First-principles data

formula, space group, system, theory, remark, result
TaTiC₂ (tantalum titanium carbide), "P4/mmm, #123", "(110)-oriented surface, 8.8 Å thick", DFT (PBE), doubtful: it includes the strain energy of another functional's geometry, γ_surf 1.45 J/m^2
(112̄0)-oriented Y₂SSe₂ surface, "P6̄m2, #187", 6.6 Å thick, DFT (PBE), -, average distance from each atom to its closest neighbor 2.679 Å; geometric slab thickness excluding atomic radii 4.612 Å; closest atom–atom distance 2.488 Å